We ran LDA on ScGe2SbTe5 [P3m1] (remark: doubtful: it includes the strain energy of another functional's geometry) and found that its formation energy is -0.4 eV/atom.
We ran MACE-MPA-0+D3(BJ) (machine-learned potential) on rock-salt CsBr and found that its formation energy is -2.0 eV/atom. In experiments on CsBr (CsCl type, Pm-3m), the formation enthalpy is -2.04 eV/atom (298 K).
When ordered MoS$_{0.5}$Se$_{1.5}$ [P$\bar{6}$m2, no. 187] is calculated with PBE (remark: doubtful: it includes the strain energy of another functional's geometry), the formation energy is -0.7 eV/atom.
We ran PBE on SrMn$_2$O$_3$ (strontium manganese oxide) [Cmmm, no. 65] and found that its formation energy is -1.8 eV/atom.
When ordered CdHf$_{0.5}$Zr$_{0.5}$O$_3$ [Fm$\bar{3}$m, no. 225] is calculated with PBE, the formation energy is -2.2 eV/atom.
We ran SevenNet-0 (machine-learned potential) on Ge$_3$Zr$_2$TiO$_9$ [Amm2, no. 38] and found that its formation energy is -2.3 eV/atom.
When TaNbN2 [P4/mmm] is calculated with LDA (remark: doubtful: it includes the strain energy of another functional's geometry), the formation energy is -1.3 eV/atom.
We ran r2SCAN on HfVO$_4$ (hafnium vanadium oxide) [Pc, no. 7] and found that its formation energy is -3.3 eV/atom.
When LiAsSe2 [Cc] is calculated with r2SCAN, the formation energy is -0.7 eV/atom.
We ran PBEsol on PdNiIn2Sn4 [P-3m1] and found that its formation energy is -0.2 eV/atom.
We ran PBEsol on YAl$_4$N$_5$ (yttrium aluminum nitride) [R$\bar{3}$m, no. 166] (remark: doubtful: it includes the strain energy of another functional's geometry) and found that its formation energy is -1.5 eV/atom.
When PtNi$_3$Ge$_2$Si$_2$ [Pm, no. 6] is calculated with PBEsol (remark: doubtful: it includes the strain energy of another functional's geometry), the formation energy is -0.5 eV/atom.
We ran PW91 on ZrHfO4 [P-4m2] and found that its formation energy is -3.6 eV/atom.
When rutile NbO2 [P42/mnm] is calculated with PBEsol, the formation energy is -2.6 eV/atom. Measurements on NbO2 (P42/mnm) find a formation enthalpy of -797 kJ/mol (rutile type).
We ran PBEsol on ordered Hf$_{0.25}$Ti$_{0.75}$O$_2$ [Immm, no. 71] (remark: doubtful: it includes the strain energy of another functional's geometry) and found that its formation energy is -3.3 eV/atom.
When rhombohedral BiAlO$_3$ is calculated with r2SCAN+rVV10 (remark: doubtful: it includes the strain energy of another functional's geometry), the formation energy is -2.4 eV/atom.
When Ti$_5$Mo$_2$C$_3$N$_4$ [Cm, no. 8] is calculated with PBEsol, the formation energy is -1.2 eV/atom.
We ran RPBE on TiV$_2$NbO$_8$ (titanium vanadium niobium oxide) [Cmmm, no. 65] (remark: doubtful: it includes the strain energy of another functional's geometry) and found that its formation energy is -2.4 eV/atom.
We ran r2SCAN on cubic GeTiO$_3$ and found that its formation energy is -2.1 eV/atom.
We ran PET-OMat-S (machine-learned potential) on ordered SnS$_{0.2}$Te$_{0.8}$ [I4/mmm, no. 139] and found that its formation energy is -0.3 eV/atom.
We ran PBE+U on intermetallic Gd$_2$NiIn$_{10}$ [I4/mmm, no. 139] and found that its formation energy is -0.1 eV/atom.
We ran PBEsol on BaFe$_2$ZrO$_6$ (barium iron zirconium oxide) [P4/mmm, no. 123] and found that its formation energy is -2.1 eV/atom.
We ran PET-OMat-S (machine-learned potential) on RbBi2 [Fd-3m] and found that its formation energy is -0.3 eV/atom.
When Er$_3$Fe$_2$Ge$_3$ (erbium iron germanide) [Cmcm, no. 63] is calculated with PBE, the formation energy is -0.6 eV/atom.